Computed values

ScUS₃ (scandium uranium sulfide) (Cmcm, no. 63)
functional: DFT (r2SCAN)
m*_h,b: 0.86 m_0
m_h* (∥ a): 1.4 m_0
c-axis hole mass m_h,c: 2.0 m_0